Computed values

Cl in Cu at 800 K
functional: r2SCAN meta-GGA
ΔG_seg (bulk → GB): -1.05 eV
minimum segregation energy: -1.34 eV
volume increase per atom of solute in solid solution: 8.57 Å^3

solid solution of calcium in aluminum at a temperature of 900 K
functional: r2SCAN meta-GGA
ΔG_seg (bulk → GB): -1.01 eV
minimum segregation energy: -1.44 eV
volume increase per atom of solute in solid solution: 17.4 Å^3

I in Cu at 500 K
functional: r2SCAN meta-GGA
ΔG_seg (bulk → GB): -1.30 eV
minimum segregation energy: -1.49 eV
volume increase per atom of solute in solid solution: 16.4 Å^3

Ba in Cu at 900 K
functional: r2SCAN meta-GGA
ΔG_seg (bulk → GB): -2.22 eV
minimum segregation energy: -2.83 eV
volume increase per atom of solute in solid solution: 25.4 Å^3